Within r2SCAN+rVV10, Sn (100)/Pd2Ge (11-21) is found to have a work of separation W_sep of 1.70 J/m², a minimum atom–atom distance between film and substrate of 2.68 Å and a work function of Sn minus that of Pd2Ge of -0.743 eV.
Ti2Se (100)/CoSi2 (111) was studied in r2SCAN+rVV10, where its work of separation W_sep equals 2.89 J/m², its minimum atom–atom distance between film and substrate equals 2.33 Å and its work function of Ti2Se minus that of CoSi2 equals -1.39 eV.
Mg (0001)/FeCo (110), coincidence cell 2 was studied in r2SCAN+rVV10, where its work of separation W_sep equals 2.62 J/m², its minimum atom–atom distance between film and substrate equals 2.50 Å and its work function of Mg minus that of FeCo equals -1.18 eV.
Ge (110)/Mg2GeO4 (110) was studied in r2SCAN+rVV10, where its work of separation W_sep equals 1.96 J/m², its minimum atom–atom distance between film and substrate equals 1.84 Å and its interface dipole equals -0.509 eV.
Within r2SCAN+rVV10, MgAl2O4 (110)/ZnAl2O4 (110) is found to have a work of separation W_sep of 4.82 J/m², a minimum atom–atom distance between film and substrate of 1.91 Å and an interface dipole of -1.06 eV.
TiN (100)/ZrRu (100), coincidence cell 4 was studied in r2SCAN+rVV10, where its work of separation W_sep equals 2.80 J/m², its minimum atom–atom distance between film and substrate equals 2.08 Å and its work function of TiN minus that of ZrRu equals -1.17 eV.
P-3m1 CaMg2Bi2(0001) on F-43m ZnTe(111)A, fit 3 was studied in r2SCAN+rVV10, where its work of separation W_sep equals 0.655 J/m², its minimum atom–atom distance between film and substrate equals 2.70 Å and its interface dipole equals -0.697 eV.
Within r2SCAN+rVV10, Ru (0001)/Mn2Au (001), coincidence cell 2 is found to have a work of separation W_sep of 3.98 J/m², a minimum atom–atom distance between film and substrate of 2.39 Å and a work function of Ru minus that of Mn2Au of 1.09 eV.
RuAl (110) on LaOBr (001) (matlockite structure) was studied in r2SCAN+rVV10 (remark: this method failed a lab check: a work of adhesion's change between two substrates), where its work of separation W_sep equals 0.490 J/m², its work of adhesion (lesser of the work of separation and twice the metal surface energy) equals 0.493 J/m² and its contact angle θ equals 145 °.
Within r2SCAN+rVV10, Pnma IrSi(101) on P63/mmc V2AlC(10-10), fit 3 is found to have a work of separation W_sep of 2.45 J/m², a minimum atom–atom distance between film and substrate of 2.39 Å and a work function of IrSi minus that of V2AlC of 0.744 eV.
P42/mnm MnF2(110) on C2/m HgCdO2(100) was studied in r2SCAN+rVV10, where its work of separation W_sep equals 0.614 J/m², its minimum atom–atom distance between film and substrate equals 2.08 Å and its interface dipole equals 0.315 eV.
SrGd2O4 (001)/CaO (100) was studied in r2SCAN+rVV10, where its work of separation W_sep equals 1.23 J/m², its minimum atom–atom distance between film and substrate equals 2.36 Å and its interface dipole equals 0.854 eV.
Within r2SCAN+rVV10, Au (100)/NbO (100) is found to have a work of separation W_sep of 3.65 J/m², a minimum atom–atom distance between film and substrate of 2.67 Å and a work function of Au minus that of NbO of 1.86 eV.
Ibam SiS2(010) on P4/nmm NaMgAs(101), fit 3 was studied in r2SCAN+rVV10, where its work of separation W_sep equals 0.233 J/m², its minimum atom–atom distance between film and substrate equals 2.81 Å and its interface dipole equals -0.0329 eV.
Within r2SCAN+rVV10, Cu2CdSiTe4 (001)/NiO (100) is found to have a work of separation W_sep of 0.795 J/m², a minimum atom–atom distance between film and substrate of 2.02 Å and an interface dipole of 0.402 eV.
CaNb2O6 (010)/tetragonal ZrO2 (001) was studied in r2SCAN+rVV10, where its work of separation W_sep equals 2.38 J/m², its minimum atom–atom distance between film and substrate equals 2.08 Å and its interface dipole equals -0.794 eV.
HfS2 (0001)/GaGeTe (0001), coincidence cell 2 was studied in r2SCAN+rVV10, where its work of separation W_sep equals 0.236 J/m², its minimum atom–atom distance between film and substrate equals 3.57 Å and its interface dipole equals 0.581 eV.
Within r2SCAN+rVV10, ZnCr2O4 (110)/GaAs (110), coincidence cell 2 is found to have a work of separation W_sep of 1.47 J/m², a minimum atom–atom distance between film and substrate of 1.89 Å and an interface dipole of 0.246 eV.
BP (110)/Si3Ge (112) [diamond structure (110)] was studied in r2SCAN+rVV10, where its work of separation W_sep equals 2.63 J/m², its minimum atom–atom distance between film and substrate equals 1.98 Å and its interface dipole equals 0.586 eV.
Within r2SCAN+rVV10, BaMoO4 (001)/tetragonal ZrO2 (001) is found to have a work of separation W_sep of 1.10 J/m², a minimum atom–atom distance between film and substrate of 2.07 Å and an interface dipole of -1.24 eV.
Within r2SCAN+rVV10, HfS3 (001)/TaON (100) is found to have a work of separation W_sep of 0.301 J/m², a minimum atom–atom distance between film and substrate of 2.97 Å and an interface dipole of -0.408 eV.
Within r2SCAN+rVV10, GaP (110)/tetragonal BaTiO3 (100) is found to have a work of separation W_sep of 0.734 J/m², a minimum atom–atom distance between film and substrate of 1.98 Å and an interface dipole of 0.461 eV.
Sn (100)/Ru2Si (100), coincidence cell 2 was studied in r2SCAN+rVV10, where its work of separation W_sep equals 3.62 J/m², its minimum atom–atom distance between film and substrate equals 2.55 Å and its work function of Sn minus that of Ru2Si equals -0.214 eV.
Within r2SCAN+rVV10, NbAs2 (001)/LaYO3 (100) (remark: this method failed a lab check: work of separation) is found to have a work of separation W_sep of 1.69 J/m².
Within r2SCAN+rVV10, VNi3 (112)/BP (110) (remark: this method failed a lab check: work of separation) is found to have a work of separation W_sep of 3.62 J/m².
Within r2SCAN+rVV10, Fddd TiGe2(001) on Fm-3m Cu(111), fit 2 is found to have a work of separation W_sep of 3.12 J/m², a minimum atom–atom distance between film and substrate of 2.46 Å and a work function of TiGe2 minus that of Cu of -1.06 eV.
Within r2SCAN+rVV10, Co2Si (100)/Ca2ZnN2 (001) (remark: this method failed a lab check: work of separation) is found to have a work of separation W_sep of 2.62 J/m².
Cc Cu2SiS3(010) on F-43m BeSe(110) was studied in r2SCAN+rVV10, where its work of separation W_sep equals 1.38 J/m², its minimum atom–atom distance between film and substrate equals 2.08 Å and its interface dipole equals 0.485 eV.
Within r2SCAN+rVV10, Fd-3m NdMg2(111) on R-3m Bi2Se3(0001) (remark: this method failed a lab check: work of separation) is found to have a work of separation W_sep of 2.24 J/m².
Within r2SCAN+rVV10, Fm-3m TbAs(100) on I4/mmm Ba3In2O6(001) (remark: this method failed a lab check: work of separation) is found to have a work of separation W_sep of 1.74 J/m².
Er (0001)/Pa (110) was studied in r2SCAN+rVV10, where its work of separation W_sep equals 2.53 J/m², its minimum atom–atom distance between film and substrate equals 3.05 Å and its work function of Er minus that of Pa equals -0.405 eV.
Bi4O7 (010)/Ge (111) was studied in r2SCAN+rVV10, where its work of separation W_sep equals 1.43 J/m², its minimum atom–atom distance between film and substrate equals 1.77 Å and its interface dipole equals -0.734 eV.